Computed values

When AgBiBr4 (P2/m) is calculated with r2SCAN+rVV10, the volume is 31.0 Å³/atom.

We ran r2SCAN+U on ScV2O4 (I4_1/amd) and found that its volume is 11.3 Å³/atom.

We ran r²SCAN on Ca3LaSi8 (P-4m2) and found that its volume is 20.9 Å³/atom.

We ran r²SCAN on LiBaClF2 (Cmcm) and found that its volume is 18.0 Å³/atom.

When Mg2ScMoO6 (P1) is calculated with r2SCAN+U, the volume is 10.9 Å³/atom.

We ran r2SCAN+rVV10 on La3FeBi (Pm-3m) and found that its volume is 28.6 Å³/atom.

We ran r²SCAN on Y3Rh2IrIn3 (P-62m) and found that its volume is 21.2 Å³/atom.

When SmRhSn (P-62m) is calculated with r²SCAN, the volume is 21.7 Å³/atom.

When C16H14N2O3S2 (P-1) is calculated with r2SCAN+rVV10, the volume is 10.1 Å³/atom.

When TaNb2Ge (I-4) is calculated with r²SCAN, the volume is 17.4 Å³/atom.

When Y6NiSi2S14 (P3) is calculated with r²SCAN, the volume is 20.6 Å³/atom.

When Mg5In2Al (I4/mmm) is calculated with r²SCAN, the volume is 21.7 Å³/atom.

We ran r²SCAN on Pb4LaSb3O13 (R3m) and found that its volume is 15.1 Å³/atom.

When LiBa4Bi3O12 (Im-3m) is calculated with r²SCAN, the volume is 15.4 Å³/atom.

When CoCuSn6 (R-3) is calculated with r²SCAN, the volume is 23.1 Å³/atom.

We ran r²SCAN on V2Rh3Pt3 (Pm) and found that its volume is 14.0 Å³/atom.